DFT results

diamond cubic elemental silicon [Fd-3m], C_{i}-F_{i} associate, charge 0, spin 1/2, about Cs symmetry, nucleus: Si with 1 F at 1.66 Å, 1 C at 1.79 Å and 2 Si at 2.31 Å, 1.79 Å from the atom with the most spin by r²SCAN on HSE06 geometries (remark: sensitive to the k-mesh; the isotropic part lacks core polarization) => isotropic ²⁹Si hyperfine coupling a 34.0 MHz, axial ²⁹Si hyperfine coupling b (A∥ = a + 2b) -0.57 MHz